Simulation summary

compound & space group & case & functional & remark & result \\
\hline
bare (0001) face of ruthenium & - & (1-ethyl-1,4-cyclohexadiene)(ethylbenzene)ruthenium adsorbed on a full inhibitor layer of pyridine (bound by pyridine → pyridine*; 2.5 per nm²), less one molecule per cell,, 1.57 nm² cell & r²SCAN+rVV10 & not checked against measurements & molecular adsorption energy (negative if bound) -1.70 eV \\
substitutional In at a top-layer Al site of the Al-terminated RuAl(100) surface & - & - & BEEF-vdW on rescaled rev-vdW-DF2 geometries & the same calculation in rev-vdW-DF2 missed its lab check on pure metals & substitution energy (In taken from gaseous InH3 minus 3/2 H2, Al returned to solid Al) -1.27 eV; segregation energy (from the like site 5.8 Å deep, negative if this site is favored) -1.41 eV \\
the aqueous cleavage of the Si-O bond of Si(NH2)2(OH)-OSiH3 (a cluster model of silicon oxynitride) by OH⁻ & - & 3 further explicit waters, etchant at 1 mol/L, associative path & DLPNO-CCSD(T)/CBS//B3LYP-D4 plus ωB97M-V/SMD solvation & this method missed its lab check & Gibbs energy of the reactant complex relative to the separated reactants (25 °C) -8.3 kJ/mol; Gibbs energy of the first transition state relative to the separated reactants (Si-O forms and H transfer, 25 °C) 54.9 kJ/mol; Gibbs energy of the intermediate relative to the separated reactants (adduct, 25 °C) 15.6 kJ/mol; Gibbs energy of the second transition state relative to the separated reactants (Si-O breaks, 25 °C) 37.4 kJ/mol; Gibbs energy of the product complex relative to the separated reactants (25 °C) 11.6 kJ/mol \\
quartz (SiO₂) & P3₂21, no. 154 & C(O)-B(Si) pair, charge 0, C1 symmetry & HSE06 at r²SCAN's lattice & - & mean distance from B to 2 O neighbours (for the defect's B) 1.353 Å; bond length C-O (at the defect) 1.386 Å \\